First-principles data

- 4H-SiC [#186], P on the Si site, 4H structure, k site of the Si sublattice, defect charge +1, 1e20 defects per cm³, phonon-carrier scattering excluded: PBEsol (partly with r2SCAN force constants) + T-matrix and Boltzmann transport (remark: the same calculation in r2SCAN missed its lab check on dopants that give free carriers; the defect's scattering is probably a little low) mean phonon-defect scattering rate (2 THz) 0.0045 ns⁻¹, mean phonon-defect scattering rate (3 THz) 0.024 ns⁻¹, mean phonon-defect scattering rate (4 THz) 0.083 ns⁻¹, mean phonon-defect scattering rate (6 THz) 0.62 ns⁻¹, mean phonon-defect scattering rate (8 THz) 3.8 ns⁻¹, mean phonon-defect scattering rate (12 THz) 5.8 ns⁻¹